* amorphous multicomponent oxide with In, Ga and Zn cations in a mole ratio of 3:2:1, In atom (bonded to 6 O; to 7 O without the defect; 2.64 Å from the defect) at an O vacancy (charge 0; the missing O was bonded to 3 In and 1 Ga; nearest metals Ga at 1.6 Å, In at 2.0 Å, In at 2.6 Å, In at 2.6 Å and In at 3.6 Å): HSE06 on r²SCAN geometries (remark: such values missed their lab check, which had only other elements; a learned potential made the glass) quadrupole coupling C_Q of ¹¹⁵In -285 MHz
* In-Ga-O in the amorphous phase (In:Ga at. ratio 3:1), In atom (bonded to 6 O at 2.09 to 2.25 Å) (the lower in coupling of 2 such), defect-free, quenched sample 6: r2SCAN meta-GGA (remark: such values missed their lab check, which had only other elements; a learned potential made the glass) quadrupole coupling C_Q of ¹¹⁵In -109 MHz, field-gradient asymmetry η 0.50
* In-Ga-O in the amorphous phase (In:Ga at. ratio 1:2), In atom (bonded to 5 O; 3.91 Å from the defect) at an O vacancy (charge +2; the missing O was bonded to 1 In and 2 Ga; nearest metals Ga at 1.8 Å, In at 2.1 Å, Ga at 2.6 Å, Ga at 3.2 Å and In at 3.3 Å): HSE06 on r²SCAN geometries (remark: such values missed their lab check, which had only other elements; a learned potential made the glass; includes a lasting rearrangement of the glass) quadrupole coupling C_Q of ¹¹⁵In -158 MHz
* In-Zn-O in the amorphous phase (In:Zn at. ratio 5:1), In atom (bonded to 6 O at 2.13 to 2.43 Å), defect-free, quenched sample 7: HSE06 on r²SCAN geometries (remark: such values missed their lab check, which had only other elements; a learned potential made the glass) quadrupole coupling C_Q of ¹¹⁵In 187 MHz
* amorphous In-Ga oxide (In:Ga = 1:1), In atom (bonded to 5 O; 3.40 Å from the defect) at an O vacancy (charge 0; the missing O was bonded to 2 In and 2 Ga; nearest metals In at 2.0 Å, Ga at 2.0 Å, Ga at 2.4 Å, In at 2.9 Å and In at 3.4 Å): LAK on r²SCAN geometries (remark: such values missed their lab check, which had only other elements; a learned potential made the glass) quadrupole coupling C_Q of ¹¹⁵In -105 MHz
* In-Ga-O in the amorphous phase (In:Ga at. ratio 2:1), In atom (bonded to 5 O at 2.05 to 2.23 Å), defect-free, quenched sample 6: HSE06 on r²SCAN geometries (remark: such values missed their lab check, which had only other elements; a learned potential made the glass; the sign means little, as η is near 1) quadrupole coupling C_Q of ¹¹⁵In 278 MHz
* amorphous multicomponent oxide with In, Ga and Zn cations in a mole ratio of 4:1:1, In atom (bonded to 6 O; 2.59 Å from the defect) at two interstitial H from a split H2 (charge 0; as one H on metal and a hydroxyl; the metals nearest to either H are In at 1.8 Å, In at 2.6 Å, In at 2.6 Å, In at 2.6 Å and In at 2.7 Å): r2SCAN meta-GGA (remark: such values missed their lab check, which had only other elements; a learned potential made the glass) quadrupole coupling C_Q of ¹¹⁵In -285 MHz, field-gradient asymmetry η 0.19
* In-Zn-O in the amorphous phase (In:Zn at. ratio 2:1), In atom (bonded to 5 O; 3.52 Å from the defect) at an O vacancy (charge 0; the missing O was bonded to 3 In; nearest metals In at 1.3 Å, In at 1.7 Å, In at 3.4 Å, Zn at 3.5 Å and In at 3.5 Å): LAK on r²SCAN geometries (remark: such values missed their lab check, which had only other elements; a learned potential made the glass; the structure isn't a minimum in HSE06; it may ionize in a larger cell; includes a lasting rearrangement of the glass; the sign means little, as η is near 1) quadrupole coupling C_Q of ¹¹⁵In 126 MHz